We ran r²SCAN on an O atom (bonded to 1 In and 2 Ga; 3.70 Å from the defect) at interstitial H (charge -1; as a hydroxyl; nearest metals Ga at 2.3 Å, Ga at 2.4 Å, In at 2.7 Å, In at 2.8 Å and In at 3.0 Å) in amorphous InGaZnO_x (In/Ga/Zn molar ratio 2/3/1) (remark: not checked against measurements; a learned potential made the glass; metals trap two of the electrons, and in HSE06 such forms are almost never as stable as charge +1; includes a lasting rearrangement of the glass; without the cell's charged background, about 0.2 eV higher per unit of positive charge; with the core hole its sign may differ) and found that its initial-state ΔBE(O 1s) vs. the O mean in the defect-free film is -0.26 eV and its O 1s binding energy shift without final-state effects, relative to the same atom in the absence of the defect is -0.03 eV.
We ran r²SCAN on an O atom (bonded to 3 In and 1 Zn; 3.20 Å from the defect) at an O vacancy with one H 4.2 Å away (charge -1; as H on metal; the missing O was bonded to 2 In, 1 Ga and 1 Zn; the metals nearest to the vacant site are In at 1.6 Å, In at 2.0 Å, Zn at 2.2 Å, Ga at 3.3 Å and Ga at 3.4 Å) in amorphous InGaZnO4 (remark: not checked against measurements; a learned potential made the glass; metals trap two of the electrons, and in HSE06 such forms are almost never as stable as charge +1; without the cell's charged background, about 0.2 eV higher per unit of positive charge; with the core hole its sign may differ) and found that its initial-state ΔBE(O 1s) vs. the O mean in the defect-free film is -0.49 eV and its O 1s binding energy shift without final-state effects, relative to the same atom in the absence of the defect is -0.17 eV.
When an O atom (bonded to 2 In and 2 Zn; 3.72 Å from the defect) at interstitial H (charge +1; as a hydroxyl; nearest metals Zn at 2.3 Å, Zn at 2.5 Å, In at 2.7 Å, In at 2.7 Å and In at 2.7 Å) in amorphous oxide of In and Zn in the atomic ratio 1:2 is calculated with r²SCAN (remark: not checked against measurements; a learned potential made the glass; without the cell's charged background, about 0.2 eV higher per unit of positive charge; with the core hole its sign may differ), the initial-state ΔBE(O 1s) vs. the O mean in the defect-free film is -0.31 eV and the O 1s binding energy shift without final-state effects, relative to the same atom in the absence of the defect is 0.21 eV.